{"formula": "WO₃", "sg": "Cc", "xc": "PBEsol", "remark": "doubtful", "mean distance to the closest neighbouring atom [Å]": 1.818, "average nearest-neighbor distance around W (CN = 3) [Å]": 1.819}
{"formula": "SnPb₃Se₂Te₂", "sg": "Cm", "case": "(010) surface, 4.4 Å thick", "xc": "HSE06", "mean distance to the closest neighbouring atom [Å]": 2.856, "slab thickness between the outermost nuclei [Å]": 2.375, "separation of the closest pair of atoms [Å]": 2.721}
{"formula": "AlWTi₂", "sg": "P4/mmm", "case": "(110) surface, 9.1 Å thick", "xc": "r2SCAN", "mean distance to the closest neighbouring atom [Å]": 2.690, "slab thickness between the outermost nuclei [Å]": 7.001, "separation of the closest pair of atoms [Å]": 2.610}
{"formula": "TaY₄N₅", "sg": "I4", "case": "(110) surface, 10.5 Å thick", "xc": "r2SCAN", "mean distance to the closest neighbouring atom [Å]": 2.210, "slab thickness between the outermost nuclei [Å]": 9.400, "separation of the closest pair of atoms [Å]": 1.992}
{"formula": "AlAu₆MgBa₂", "case": "film, in (112̄0) orientation,, film thickness ~10 Å, plane indexed on the ordered lattice, Cu replacing the outermost Au atoms", "xc": "PBEsol", "mean distance to the closest neighbouring atom [Å]": 2.652, "thickness d from the bottommost to the topmost atom [Å]": 8.829, "separation between a replacement atom and the closest atom in the rest of the thin film [Å]": 2.553}
{"formula": "Ga₂PtIrBa", "sg": "P4/nmm", "case": "(100) surface, 4.4 Å thick", "xc": "r2SCAN", "mean distance to the closest neighbouring atom [Å]": 2.561, "slab thickness between the outermost nuclei [Å]": 2.753, "separation of the closest pair of atoms [Å]": 2.457}
{"formula": "CdSnSeTe", "sg": "R3m", "case": "sheet, 4 layers", "xc": "r2SCAN+D3(BJ)", "mean distance to the closest neighbouring atom [Å]": 2.760, "thickness d from the bottommost to the topmost atom [Å]": 29.67, "avg. interlayer spacing [Å]": 8.171}
{"formula": "Ru3CoNi2", "sg": "Cm", "case": "(010) surface, 3.9 Å film", "xc": "PBEsol", "mean distance to the closest neighbouring atom [Å]": 2.403, "slab thickness between the outermost nuclei [Å]": 2.427, "separation of the closest pair of atoms [Å]": 2.272}
{"formula": "BaEu2NiO5", "sg": "Immm", "case": "(100) surface, 3.8 Å film", "xc": "PBEsol", "mean distance to the closest neighbouring atom [Å]": 2.108, "slab thickness between the outermost nuclei [Å]": 3.069, "separation of the closest pair of atoms [Å]": 1.983}
{"formula": "AlCo₂Ti", "sg": "Imm2", "case": "(100) surface, 9.2 Å thick", "xc": "PBEsol", "mean distance to the closest neighbouring atom [Å]": 2.401, "slab thickness between the outermost nuclei [Å]": 7.923, "separation of the closest pair of atoms [Å]": 2.337}
{"formula": "Co5Si", "sg": "P4/mmm", "case": "(101) surface, 7.4 Å film", "xc": "PBEsol", "mean distance to the closest neighbouring atom [Å]": 2.309, "slab thickness between the outermost nuclei [Å]": 6.475, "separation of the closest pair of atoms [Å]": 2.261}
{"formula": "AuCsC₂", "sg": "P4/mmm", "case": "(110) surface, 10.0 Å thick", "xc": "HSE06", "mean distance to the closest neighbouring atom [Å]": 1.970, "slab thickness between the outermost nuclei [Å]": 6.776, "separation of the closest pair of atoms [Å]": 1.235}
{"formula": "ordered Mg₀.₄Cd₀.₆S", "sg": "R3̄m", "case": "(112̄0) surface, 7.5 Å thick", "xc": "r2SCAN", "mean distance to the closest neighbouring atom [Å]": 2.500, "slab thickness between the outermost nuclei [Å]": 5.958, "separation of the closest pair of atoms [Å]": 2.421}
{"formula": "VTiO₄", "sg": "P2₁/m", "case": "(010) surface, 9.2 Å thick", "xc": "HSE06", "mean distance to the closest neighbouring atom [Å]": 1.758, "slab thickness between the outermost nuclei [Å]": 7.890, "separation of the closest pair of atoms [Å]": 1.667}
{"formula": "PtY₂Te", "sg": "R3m", "case": "(112̄0) surface, 6.2 Å thick", "xc": "r2SCAN", "mean distance to the closest neighbouring atom [Å]": 2.816, "slab thickness between the outermost nuclei [Å]": 4.650, "separation of the closest pair of atoms [Å]": 2.674}
{"formula": "AgMgP", "sg": "F4̄3m", "case": "(110) surface, 10.7 Å thick", "xc": "HSE06", "mean distance to the closest neighbouring atom [Å]": 2.595, "slab thickness between the outermost nuclei [Å]": 8.787, "separation of the closest pair of atoms [Å]": 2.548}
{"formula": "PdMoTiZr", "sg": "F4̄3m", "case": "(110) surface, 6.8 Å thick", "xc": "r2SCAN", "mean distance to the closest neighbouring atom [Å]": 2.722, "slab thickness between the outermost nuclei [Å]": 4.659, "separation of the closest pair of atoms [Å]": 2.696}
{"formula": "GeI₂", "sg": "P6₃mc", "case": "atomically thin sheet, 1-layer slab", "xc": "r2SCAN+rVV10", "mean distance to the closest neighbouring atom [Å]": 3.002, "thickness d from the bottommost to the topmost atom [Å]": 3.499, "lattice parameter a [Å]": 4.225}
{"formula": "Rh₂Mg", "case": "film, in (101̄0) orientation,, ~13 Å thick, outermost Mg replaced by Cd", "xc": "PBEsol", "mean distance to the closest neighbouring atom [Å]": 2.630, "thickness d from the bottommost to the topmost atom [Å]": 11.82, "separation between a replacement atom and the closest atom in the rest of the thin film [Å]": 2.873}
{"formula": "AlFe₂", "sg": "I4/mmm", "case": "(100) surface, 7.2 Å thick", "xc": "r2SCAN", "mean distance to the closest neighbouring atom [Å]": 2.450, "slab thickness between the outermost nuclei [Å]": 5.940, "separation of the closest pair of atoms [Å]": 2.386}
{"formula": "Ga₂AgPt₂", "sg": "P4/mbm", "case": "(100) surface, 3.7 Å thick", "xc": "r2SCAN", "mean distance to the closest neighbouring atom [Å]": 2.593, "slab thickness between the outermost nuclei [Å]": 2.124, "separation of the closest pair of atoms [Å]": 2.562}
{"formula": "AlCrTiC", "sg": "P6̄m2", "case": "(112̄0) surface, 5.8 Å thick", "xc": "r2SCAN", "mean distance to the closest neighbouring atom [Å]": 2.113, "slab thickness between the outermost nuclei [Å]": 4.597, "separation of the closest pair of atoms [Å]": 1.893}
{"formula": "TiVCoAl", "case": "(110) film, about 8 Å thick, with Ga for the outermost Al", "xc": "PBEsol", "mean distance to the closest neighbouring atom [Å]": 2.455, "thickness d from the bottommost to the topmost atom [Å]": 6.533, "separation between a replacement atom and the closest atom in the rest of the thin film [Å]": 2.524}
{"formula": "IrBiSe", "sg": "P213", "case": "(001) surface, 9.4 Å film", "xc": "HSE06", "mean distance to the closest neighbouring atom [Å]": 2.506, "slab thickness between the outermost nuclei [Å]": 8.015, "separation of the closest pair of atoms [Å]": 2.366}